[r2SCAN-L] Pd2Al in Pnma, no. 62: electronic DOS in a window of about ±0.4 eV centered on the Fermi energy = 0.358 states/eV per atom
[HSEsol] La2SbSe in R-3m, no. 166, (11-20) facet, 4.4 Å thick (remark: doubtful): electronic DOS in a window of about ±0.2 eV centered on the Fermi energy = 0.577 states/eV per atom
[DFT-LDA] ordered Mg0.2Hg0.8Se0.2Te0.8 in Imm2, no. 44 (remark: doubtful: it includes the strain energy of another functional's geometry): formation enthalpy = -0.27 eV per atom
[r2SCAN meta-GGA] Au3Ag4 in Immm, no. 71, (010) facet, 10.2 Å thick: electronic DOS in a window of about ±0.2 eV centered on the Fermi energy = 0.271 states/eV per atom